Simulation summary

compound	symmetry	theory	result
AsSe₂	C2/m	r2SCAN+rVV10	electron effective mass along the b axis 0.17 m_e; electron effective mass in a direction tilted 7 degrees from the a axis 0.25 m_e; electron effective mass along a direction 7° from the reciprocal axis c* 0.80 m_e
Zr2V2GeSi	P4mm	r2SCAN	single-crystal elastic constant C11 196 GPa; single-crystal elastic constant C12 150 GPa; single-crystal elastic constant C13 73.8 GPa; single-crystal elastic constant C33 312 GPa; single-crystal elastic constant C44 106 GPa; single-crystal elastic constant C66 154 GPa